First-principles data

Within hybrid DFT (HSE06), a Si dangling bond (backed by three Si, a model of the Pb1 centre) with added O near the interface of SiO2 layer on Si(001) (Si side of interface 2, d = 0.7 Å) (remark: one site in one model; the site was built around H, so may be tight; a lower structure may be missing; not checked against measurements) is found to have a binding energy of O relative to a free O atom (positive if bound), charge state -1 before and after binding of 5.34 eV.
an N vacancy with added O near the interface of pseudomorphic Al0.25Ga0.75N on GaN(0001) (1.6 Å into the GaN from interface 1, the Ga face, (0001), of GaN against Al0.25Ga0.75N) was studied in HISS (remark: one site in one model; not checked against measurements), where its binding energy of O relative to a free O atom (positive if bound), charge state +1 before and after binding equals 8.15 eV, its E_bind(O) (relative to the isolated atom, ε_F at the VBM of GaN, positive if exothermic) equals 6.38 eV, its BE w.r.t. free O atom (positive = bound, midgap E_F in GaN) equals 8.15 eV and its E_b vs. free O atom (E_F = E_c of GaN, > 0 if bound) equals 7.29 eV.
an extra O atom at the dangling bond of a Si atom bound to three C atoms near the interface of SiO2 on the (0001) and (000-1) faces of 4H-SiC (0.8 Å into the 4H-SiC from its (0001) silicon-face interface with SiO2 (interface 1)) was studied in DFT (r2SCAN) (remark: one site in one model; the site was built around H, so may be tight; a lower structure may be missing; not checked against measurements), where its binding energy of O relative to a free O atom (positive if bound), charge state 0 before and after binding equals 4.71 eV.
a Si dangling bond (backed by one Ge, one O and one Si) with added O near the interface of HfO2/SiO2 on Si0.75Ge0.25(001) strained to Si (d = 0.6 Å into Si0.75Ge0.25, measured from interface 1 (SiO2 on the upper (001) face of Si0.75Ge0.25)) was studied in DFT (r2SCAN) (remark: one site in one model; the site was built around H, so may be tight; a lower structure may be missing; not checked against measurements), where its binding energy of O relative to a free O atom (positive if bound), charge state 0 before and after binding equals 5.82 eV.